Calculated properties

- amorphous In-Ga oxide (In:Ga = 1:1), O atom (neighbours Ga at 1.85 Å (which has 4 O), Ga at 1.88 Å (5 O), In at 2.21 Å (5 O); 3.9 Å from the defect) at an O vacancy (charge +2; the missing O was bonded to 2 In and 1 Ga; nearest metals In at 2.1 Å, In at 2.7 Å, Ga at 3.0 Å, Ga at 3.0 Å and Ga at 3.2 Å): r2SCAN (remark: such values missed their lab check; a learned potential made the glass; includes a lasting rearrangement of the glass) quadrupole coupling C_Q of ¹⁷O -3.85 MHz, field-gradient asymmetry η 0.70
- germanium (100)-(2×1) surface, dimer dangling bonds each saturated by one H, reaction Ge-H* + Ta(NMe2)5 → Ge-NMe2* + TaH(NMe2)4 (ligand's swap with surface hydrogen), 1.28 nm² cell: r²SCAN+rVV10 (remark: not checked against measurements; the saddle covers only part of the step) activation barrier (from the adsorbed state) 1.23 eV, transition-state energy (relative to the separated reactants) 0.39 eV, reverse barrier (from the adsorbed products) 0.60 eV, overall barrier (largest rise from any state to a later one, desorption included) 1.33 eV
- H_i in amorphous SnO2, mean over samples, Fermi level at the conduction band minimum, against ½H2: HISS (remark: a learned potential made the glass; not checked against measurements) formation energy at the most stable site (charge +1) -1.61 eV, formation energy at the most stable site (charge -1, counting only the hydride at -1) 0.25 eV
- Ga-Zn-O in the amorphous phase (Ga:Zn at. ratio 5:1), O atom (bonded to 2 Ga and 1 Zn; 2.50 Å from the defect) at an O vacancy (charge +2; the missing O was bonded to 3 Ga; nearest metals Ga at 2.3 Å, Ga at 2.3 Å, Ga at 2.9 Å, Ga at 3.0 Å and Zn at 3.3 Å): LAK on r²SCAN geometries (remark: such values missed their lab check; a learned potential made the glass; includes a lasting rearrangement of the glass) quadrupole coupling C_Q of ¹⁷O 6.50 MHz
- magnesium monoxide (MgO), B_Mg-N_O, charge 0, Cs symmetry, local vibrational mode: the 2nd highest of 4: r2SCAN share of the mode's kinetic energy (on the defect's B) 0.72, share of the mode's kinetic energy (on an O 1.47 Å from the defect's B, the higher in share of 2 such) 0.08, share of the mode's kinetic energy (on an O 1.47 Å from the defect's B, the lower in share of 2 such) 0.07, share of the mode's kinetic energy (on the defect's N) 0.04, angle of the motion from a ⟨110⟩ direction (for the defect's B) 0 degrees
- In-Zn-O in the amorphous phase (In:Zn at. ratio 1:2), mean spectrum of 8 random O atoms, defect-free, quenched sample 4, 1 eV broadening, energy scale calibrated to ZnO's measured peak: r²SCAN with a full core hole (remark: not checked against measurements; a learned potential made the glass) peak cross-section of the O K-edge absorption (the only peak) 0.96 Mb
- product-side complex on the gas-phase ligand-exchange pathway from GaH(CH3)2 + AlH3 to GaH2(CH3) + AlH2(CH3), singlet: PW6B95-D3(BJ)//ωB97X-D3(BJ) (remark: not checked against measurements) enthalpy at 298 K relative to the separated reactants -141.2 kJ/mol
- an extra Co atom in amorphous Nb2O5, charge +2, mean over cells: r2SCAN (remark: not checked against measurements; a learned potential made the glass) barrier to migrate 10 Å from its lowest site 1.39 eV
- Si-doped layered hexagonal AlN with charge-compensating cation vacancies (Si on 6.25%, vacancies on 2.08% of cation sites), layers held flat, clamped to the wurtzite phase's (0001) plane at +3% biaxial strain, one quasi-random Al44Si3N48 cell: HSE06 on r²SCAN+rVV10 geometries (remark: not checked against measurements) highest filled level relative to the wurtzite film's (aligned at the anions) 0.10 eV, lowest empty level relative to the wurtzite film's (aligned at the anions) 0.84 eV
- hydroxylated α-Al2O3(0001), with 15.3 bridging OH per nm², reaction O-H* + AlHMe2 → O-AlMe2* + H2 (first ligand exchange), 1.37 nm² cell: HSE06-D3(BJ)//r²SCAN+rVV10 (remark: not checked against measurements; other bonds change too) reaction energy (from the separated reactants to the separated products) -2.06 eV, reaction energy (from the separated reactants to the adsorbed products, before desorption) -2.17 eV, desorption energy of the gaseous product 0.12 eV
- α-quartz germanium(IV) oxide, Ag_i: HSE06 (remark: a lower state may be missing; a less sure level; may be too deep; less sure for a partly filled d or f shell; the host's gap may be too narrow; this method missed its lab check) transition level above valence band (+1/0) 5.46 eV, transition level below conduction band (+1/0) 0.13 eV
- amorphous In-Ga-Zn-O (In:Ga:Zn = 1:4:1), Ga atom (neighbours O at 1.82, 1.86, 1.87 and 1.91 Å; nearest metal In at 3.16 Å; 2.28 Å from the defect) at an O vacancy (charge +2; the missing O was bonded to 2 Ga and 1 Zn; nearest metals Zn at 2.0 Å, Ga at 2.3 Å, Ga at 2.6 Å, In at 3.0 Å and Ga at 3.7 Å): r²SCAN ΔSCF (remark: not checked against measurements; a learned potential made the glass; includes a lasting rearrangement of the glass; without the cell's charged background, about 0.2 eV higher per unit of positive charge) core-level Ga 2p binding-energy shift (relative to its element's mean in the defect-free film) -0.33 eV